Simulation summary

a-InGaZnO₄ (low density, 5.53 g/cc), Ga atom (bonded to 5 O; 3.72 Å from the defect) at interstitial H (charge -1; as H on metal; nearest metals Zn at 1.6 Å, Zn at 1.7 Å, In at 2.3 Å, Ga at 3.3 Å and Zn at 3.5 Å)
functional: LAK on r²SCAN geometries
remark: such values missed their lab check; a learned potential made the glass; usually not the lowest form at this charge
C_Q(⁷¹Ga): -19.5 MHz

amorphous indium-gallium oxide (1:1 In:Ga), Ga atom (bonded to 4 O; 3.74 Å from the defect) at an O vacancy holding one H (charge +1; as H on metal; the missing O was bonded to 4 In; nearest metals In at 2.2 Å, In at 2.3 Å, In at 2.4 Å, In at 2.5 Å and In at 3.7 Å)
functional: r2SCAN
remark: such values missed their lab check; a learned potential made the glass
C_Q(⁷¹Ga): -9.4 MHz
asymmetry η_Q of the quadrupole coupling tensor: 0.51

amorphous indium-gallium oxide (1:2 In:Ga), Ga atom (with a share of the trapped electrons; neighbours O at 1.86, 1.87 and 1.90 Å; nearest metal Ga at 2.42 Å; 2.09 Å from the defect) at an O vacancy (charge 0; the missing O was bonded to 4 Ga; nearest metals Ga at 1.8 Å, Ga at 2.1 Å, Ga at 2.3 Å, Ga at 2.3 Å and Ga at 3.2 Å)
functional: LAK on r²SCAN geometries
remark: such values missed their lab check; a learned potential made the glass
C_Q(⁷¹Ga): 10.2 MHz
asymmetry η_Q of the quadrupole coupling tensor: 0.14

amorphous phase of In-Ga-Zn-O with 1:4:1 cation stoichiometry, Ga atom (bonded to 4 O; to 5 O without the defect; 2.12 Å from the defect) at an O vacancy (charge 0; the missing O was bonded to 3 Ga; nearest metals Ga at 1.4 Å, Ga at 1.6 Å, Ga at 2.1 Å, Ga at 2.8 Å and Ga at 3.4 Å)
functional: LAK on r²SCAN geometries
remark: such values missed their lab check; a learned potential made the glass
C_Q(⁷¹Ga): -22.6 MHz